Calculated properties

Task: estimate the ωB97M-V//ωB97X-D3(BJ) result for gaseous ZnEt(SH) (name: ethyl(sulfanyl)zinc).
Answer: Zn 4s character of the added electron's orbital in the geometry-optimised anion 42 %, C 2p character of the added electron's orbital in the geometry-optimised anion 10 %, S 3p character of the added electron's orbital in the geometry-optimised anion 9 %, C 2s character of the added electron's orbital in the geometry-optimised anion 4 %, fraction of the relaxed anion's excess-electron orbital outside the occupied free-atom shells 32 % and excess-electron orbital RMS radius (optimised anion) 2.4 angstrom

Task: estimate the ωB97M-V//ωB97X-D3(BJ) result for gaseous ZnMeI (name: iodo(methyl)zinc).
Answer: Zn 4s character of the added electron's orbital in the geometry-optimised anion 46 %, C 2p character of the added electron's orbital in the geometry-optimised anion 13 %, I 5p character of the added electron's orbital in the geometry-optimised anion 10 %, C 2s character of the added electron's orbital in the geometry-optimised anion 4 %, fraction of the relaxed anion's excess-electron orbital outside the occupied free-atom shells 24 % and excess-electron orbital RMS radius (optimised anion) 2.4 angstrom

Q: What does ωB97M-V//ωB97X-D3(BJ) give for gaseous ZnEt(OEt) (name: ethoxo(ethyl)zinc) (remark: the ion is at best metastable)?
A: The Zn 4s character of the added electron's orbital in the geometry-optimised anion is 40 %, the C 2p character of the added electron's orbital in the geometry-optimised anion is 12 %, the O 2p character of the added electron's orbital in the geometry-optimised anion is 5 %, the C 2s character of the added electron's orbital in the geometry-optimised anion is 5 %, the fraction of the relaxed anion's excess-electron orbital outside the occupied free-atom shells is 34 % and the excess-electron orbital RMS radius (optimised anion) is 2.4 angstrom.

Task: estimate the ωB97M-V//ωB97X-D3(BJ) result for gaseous ZnH(OEt) (name: ethoxohydridozinc) (remark: the ion is at best metastable).
Answer: Zn 4s character of the added electron's orbital in the geometry-optimised anion 37 %, H 1s character of the added electron's orbital in the geometry-optimised anion 19 %, O 2p character of the added electron's orbital in the geometry-optimised anion 6 %, fraction of the relaxed anion's excess-electron orbital outside the occupied free-atom shells 36 % and excess-electron orbital RMS radius (optimised anion) 2.2 angstrom

Task: estimate the ωB97M-V//ωB97X-D3(BJ) result for gaseous ZnCl(OCH2CF3) (name: chloro(2,2,2-trifluoroethoxo)zinc).
Answer: Zn 4s character of the added electron's orbital in the geometry-optimised anion 59 %, Cl 3p character of the added electron's orbital in the geometry-optimised anion 11 %, O 2p character of the added electron's orbital in the geometry-optimised anion 6 %, fraction of the relaxed anion's excess-electron orbital outside the occupied free-atom shells 19 % and excess-electron orbital RMS radius (optimised anion) 2.0 angstrom

Task: estimate the ωB97M-V//ωB97X-D3(BJ) result for gaseous ZnH(OtBu) (name: (tert-butoxo)hydridozinc) (remark: the ion is at best metastable).
Answer: Zn 4s character of the added electron's orbital in the geometry-optimised anion 41 %, H 1s character of the added electron's orbital in the geometry-optimised anion 20 %, fraction of the relaxed anion's excess-electron orbital outside the occupied free-atom shells 33 % and excess-electron orbital RMS radius (optimised anion) 2.2 angstrom

Q: What does ωB97M-V//ωB97X-D3(BJ) give for gaseous ZnF(NH2) (name: amidofluorozinc)?
A: The Zn 4s character of the added electron's orbital in the geometry-optimised anion is 52 %, the N 2p character of the added electron's orbital in the geometry-optimised anion is 10 %, the F 2p character of the added electron's orbital in the geometry-optimised anion is 5 %, the fraction of the relaxed anion's excess-electron orbital outside the occupied free-atom shells is 27 % and the excess-electron orbital RMS radius (optimised anion) is 2.2 angstrom.

Task: estimate the ωB97M-V//ωB97X-D3(BJ) result for gaseous ZnCl(OPh) (name: chloro(phenoxo)zinc).
Answer: Zn 4s character of the added electron's orbital in the geometry-optimised anion 59 %, Cl 3p character of the added electron's orbital in the geometry-optimised anion 12 %, O 2p character of the added electron's orbital in the geometry-optimised anion 4 %, fraction of the relaxed anion's excess-electron orbital outside the occupied free-atom shells 19 % and excess-electron orbital RMS radius (optimised anion) 2.0 angstrom